DFT results

Q: What does r2SCAN give for La₂YAgS₅ (Cmc2₁)?
A: The root-mean-square displacement of Ag along one axis at 0 K is 0.057 angstrom, the root-mean-square displacement of La along one axis at 0 K is 0.037 angstrom, the root-mean-square displacement of Y along one axis at 0 K is 0.040 angstrom and the root-mean-square displacement of S along one axis at 0 K is 0.053 angstrom.

Task: estimate the r²SCAN+rVV10 result for olivine-type Ca₂SiSe₄.
Answer: root-mean-square displacement of Ca along one axis at 0 K 0.056 angstrom, root-mean-square displacement of Si along one axis at 0 K 0.049 angstrom and root-mean-square displacement of Se along one axis at 0 K 0.047 angstrom

Q: What does r2SCAN give for Ca₃GeO₄Cl₂ (Pnma)?
A: The root-mean-square displacement of Ca along one axis at 0 K is 0.051 angstrom, the root-mean-square displacement of Ge along one axis at 0 K is 0.037 angstrom, the root-mean-square displacement of O along one axis at 0 K is 0.059 angstrom and the root-mean-square displacement of Cl along one axis at 0 K is 0.066 angstrom.

Task: estimate the r2SCAN result for AgMg₂GaS₄ (I-42m).
Answer: root-mean-square displacement of Ag along one axis at 0 K 0.053 angstrom, root-mean-square displacement of Mg along one axis at 0 K 0.060 angstrom, root-mean-square displacement of Ga along one axis at 0 K 0.044 angstrom and root-mean-square displacement of S along one axis at 0 K 0.053 angstrom